Calculated properties

[PBEsol on HSE06 geometries] diamond cubic Si [Fd-3m], Ni on a lattice site (Ni_{Si}), charge +1, spin 1/2, about C3v symmetry, nucleus: Si with 4 Si at 2.35 to 2.37 Å, 3.92 Å from the atom with the most spin, mean of 3 alike (remark: sensitive to the k-mesh; the isotropic part lacks core polarization): Fermi-contact hyperfine coupling a for silicon-29 = -17.2 MHz, b(²⁹Si) (A∥ = a + 2b) = -4.52 MHz
[DFT-HSE06] quartz (SiO2) [P3_221], B–P defect pair (B_{Si}–P_{Si}), charge -1, spin 1/2, about C1 symmetry, nucleus: Si with 4 O at 1.60 to 1.63 Å, 3.13 Å from the atom with the most spin (remark: this charge is never the stable one; the isotropic part lacks core polarization): Fermi-contact hyperfine coupling a for silicon-29 = -11.3 MHz, b(²⁹Si) (A∥ = a + 2b) = -2.21 MHz
[PBEsol on HSE06 geometries] 4H-SiC, carbon–silicon divacancy (V_{C}–V_{Si}), 4H polytype, charge 0, spin 1, on the hexagonal site of Si and the quasi-cubic site of C, about Cs symmetry, nucleus: Si with 4 C at 1.83 to 1.91 Å, 1.83 Å from the atom with the most spin, mean of 2 alike, the 2nd highest in isotropic coupling's size of 3 such (remark: the ground state is unsure; the isotropic part lacks core polarization): Fermi-contact hyperfine coupling a for silicon-29 = 9.23 MHz, b(²⁹Si) (A∥ = a + 2b) = 0.03 MHz
[r2SCAN on HSE06 geometries] β-Si3N4 [P6_3/m], Si–vacancy defect pair (Si_{N}–V_{N}), charge -3, spin 1/2, on the N site with 3 Si at a mean 1.74 Å and the N site with 3 Si at a mean 1.74 Å, about C1 symmetry, nucleus: Si with 3 Si at 2.18 to 2.20 Å, part of the defect, 3.39 Å from the atom with the most spin (remark: the isotropic part lacks core polarization): Fermi-contact hyperfine coupling a for silicon-29 = 18.1 MHz, b(²⁹Si) (A∥ = a + 2b) = 2.70 MHz